First-principles data

InP (F-43m), in compression along [110], other stresses relaxed; r2SCAN meta-GGA; ε_trans (⊥ load, ⊥ [001]) at ε_axial = −12% 0.4 %
cobalt disilicide (No. 225), C1 (fluorite) structure, hydrostatic pressure held at 8 GPa, pulled along [100] with the remaining stresses relaxed to that hydrostatic state, stress and strain zeroed after pressurization; r2SCAN meta-GGA (remark: run without spin, though a magnetic state lies lower at the highest stress; past the first instability in r2SCAN); transverse strain along [010] at 60% tensile strain -10.9 %; transverse strain along [010] at 62.5% tensile strain -11.1 %; transverse strain along [010] at 65% tensile strain -11.2 %; transverse strain along [010] at 67.5% tensile strain -11.4 %; transverse strain along [010] at 70% tensile strain -11.4 %
scandium trialuminide (No. 221), L1_2 structure, uniaxial tension along [111], all other stress components relaxed; r2SCAN meta-GGA; strain perpendicular to both the pulling direction and [1-10] at 1% axial extension -0.1 %; strain perpendicular to both the pulling direction and [1-10] at 2.5% axial extension -0.4 %; strain perpendicular to both the pulling direction and [1-10] at 5% axial extension -0.7 %; strain perpendicular to both the pulling direction and [1-10] at 7.5% axial extension -0.9 %; strain perpendicular to both the pulling direction and [1-10] at 10% axial extension -1.1 %; strain perpendicular to both the pulling direction and [1-10] at 12.5% axial extension -1.2 %
Si3N4 (P63/m), β-Si3N4-type structure, in compression along [0001], other stresses relaxed; r2SCAN meta-GGA (remark: past the peak, where the crystal may have given way; past the first instability in r2SCAN); lateral strain in the [2-1-10] direction at 26% axial compression 5.8 %